Simulation summary

[linear response in r²SCAN] Mg2 Sr1 Zn3 (space group P6/mmm, No. 191), spin-orbit: if heavy: electron-phonon coupling λ = 0.63
[linear response in r²SCAN] Ti2ZnN MAX phase, spin-orbit: if heavy: electron-phonon coupling λ = 0.46
[linear response in r²SCAN] Al3 Cu1 Ni4 (space group Cmmm, No. 65), spin-orbit: if heavy: electron-phonon coupling λ = 0.23
[linear response in r²SCAN] C1 O2 Pm3 (space group C2/c, No. 15): electron-phonon coupling λ = 0.38
[linear response in r²SCAN] C1 O1 Ti4 (space group I-4m2, No. 119), spin-orbit: if heavy: electron-phonon coupling λ = 0.51
[linear response in r²SCAN] CaPdIn (space group P-62m), spin-orbit: if heavy: electron-phonon coupling λ = 0.503
[linear response in r²SCAN] Co1 Si2 Y1 (space group Cmcm, No. 63): electron-phonon coupling λ = 0.48
[linear response in PBEsol] rock-salt HfN (space group Fm-3m, No. 225): electron-phonon coupling λ = 0.71